DFT results

Calculations on GaMe3 adsorbed on a free monolayer of h-BN (molecular adsorption, coverage 0.74 nm⁻²) with RPBE-D3//r²SCAN+rVV10 (remark: not checked against measurements) yield an adsorption energy, negative when adsorption is favourable of -0.44 eV. With r²SCAN ΔSCF on r²SCAN+rVV10 geometries, we obtain for a surface Hf atom (bonded to 4 F and 4 O; 2.2 Å below the adsorbate-free surface's top heavy atom) beside intact adsorbed Mo(CO)6 on fluorinated (-111) surface of monoclinic HfO2 with 18.3 F atoms per nm² (surface concentration Γ = 0.76 nm⁻²) (remark: its lab check passed, but had no case like this; the surface is metastable, as it has a lower form; a bond of the surface opens; less sure for a transition metal in a compound) a Hf 4f7/2 initial-state shift vs. the substrate line of 0.65 eV. Calculations on the reaction O-H* + Mo(MeCp)(CO)2(NO) → O-Mo(CO)2(NO)* + MeCpH (Mo(MeCp)(CO)2(NO) = dicarbonyl(methylcyclopentadienyl)(nitrosyl)molybdenum) on Cu2O(100) with 5.6 bridging OH/nm² (model of native copper oxide) (lateral cell area 1.43 nm², under 10 Pa of gas) with transition-state theory on r²SCAN+rVV10 (remark: this method missed its lab check on sticking probabilities) yield an Arrhenius Ea of the reaction from the adsorbed state at 250 °C of 1.00 eV, a log10 of the pre-exponential factor for the reaction from the adsorbed state in s⁻¹ at 250 °C of 12.3, a log10 of the rate constant from the adsorbed state in s⁻¹ at 250 °C of 2.7, a log10 of the rate constant of the reverse reaction in s⁻¹ at 250 °C of 10.1 and a log10 of the reaction probability at 250 °C of -7.7. Calculations on one impact of a neutral 15 eV He atom on bare W(100) (incident along the normal, on a line that passes 1.87 Å from W at the top and 0.60 Å from W 1.5 Å below the top, slab at 0 K, depths below the host's highest atom, negative above it) with r²SCAN molecular dynamics (remark: one trajectory, not a mean) yield a nearest-neighbor distance dNN of the projectile at 0.5 fs of 3.51 Å, a nearest-neighbor distance dNN of the projectile at 2.9 fs of 2.98 Å, a nearest-neighbor distance dNN of the projectile at 5.4 fs of 2.51 Å, a nearest-neighbor distance dNN of the projectile at 7.9 fs of 2.13 Å, a nearest-neighbor distance dNN of the projectile at 10.5 fs of 1.90 Å and a nearest-neighbor distance dNN of the projectile at 13.4 fs of 1.41 Å. Calculations on aluminum-doped Hf0.5Zr0.5O2, monoclinic P21/c polymorph, 18.8% cation-site substitution, 4.69% of O sites vacant as compensation (fully relaxed, single Hf13Zr13Al6O61 SQS) with LDA (remark: not checked against measurements) yield an ε∞ (mean) of 4.81. Calculations on the gas-phase dissociation SO2F⁻ → SO2⁻ + F with ωB97M-V//ωB97X-D3(BJ) (remark: not checked against measurements) yield a ΔE of dissociation at 0 K of 4.51 eV. Calculations on the reaction Mo(MeCp)(CO)2(NO) → Mo(MeCp)(CO)(NO)* + CO* (Mo(MeCp)(CO)2(NO) = dicarbonyl(methylcyclopentadienyl)(nitrosyl)molybdenum) on Pt (111), bare (surface cell area 1.07 nm²) with rev-vdW-DF2//r²SCAN+rVV10 (remark: not checked against measurements; its electronic state is in doubt) yield a reaction energy from the separated reactants to the adsorbed products, with the surface annealed of -3.72 eV. Calculations on a surface O atom (bonded to Zn, and to W of the adsorbate; 0.5 Å above the adsorbate-free surface's top heavy atom) beside the adsorbed product of the step O-H* + WF6 → O-WF5* + HF on hydroxylated wurtzite ZnO(0001), with 5.6 bridging OH per nm² (coverage 0.92 per nm²) with r²SCAN ΔSCF on r²SCAN+rVV10 geometries (remark: its lab check passed, but had no case like this; the slab has an unscreened polarization field; the slab's own field lowers the top's lines by roughly 0.2 eV against the substrate's; the product may have lower forms) yield an O 1s initial-state shift vs. the substrate line of 0.25 eV. Calculations on F on the O site in ZrSiO4 in I41/amd, #141 (charge +1, atom: O with 1 Si at 1.59 Å and 2 Zr at 2.19 to 2.27 Å, 2.4 Å from the defect) with r²SCAN yield an O Bader charge q (ground state) of -1.50 e and a Bader charge difference Δq of O (defective minus pristine crystal) of -0.02 e. Calculations on one NH3 molecule in a-SiN:H ([H] = 20 at.%, cell composition Si44N62H26) with rev-vdW-DF2 on r²SCAN+rVV10 geometries (remark: not checked against measurements; the glass is a bond-switching model; for the intact gas, which may also react with the glass; in some cells counted from a lower form of the glass) yield an E_sol (most stable site, vs. free gas, < 0 if bound, median of 5 cells) of -0.73 eV. Calculations on an isolated 2.35 nm thick (0001) slab of Ru in P63/mmc, #194 (11 monolayers, 300 K, transport along [11-20], projected onto atomic spheres) with r²SCAN yield a relative contribution of atomic layer 1 from the top to the ballistic conductance of 11.7 %, a relative contribution of atomic layer 2 from the top to the ballistic conductance of 8.1 %, a relative contribution of atomic layer 3 from the top to the ballistic conductance of 8.5 %, a relative contribution of atomic layer 4 from the top to the ballistic conductance of 8.5 %, a relative contribution of atomic layer 5 from the top to the ballistic conductance of 9.1 % and a relative contribution of atomic layer 6 from the top to the ballistic conductance of 8.2 %. Calculations on cyclo[CH(SiCl3)CHCHCHCH] adsorbed on Si-terminated IrSi(011) (axes b < a < c) with rev-vdW-DF2 (remark: this method missed its lab check) yield a surface binding energy of the adsorbate, Eb (negative if bound) of -1.84 eV and a ΔE_form (ref. HCl(g), SiH4(g), CH4(g), H2(g)) of 1.60 eV.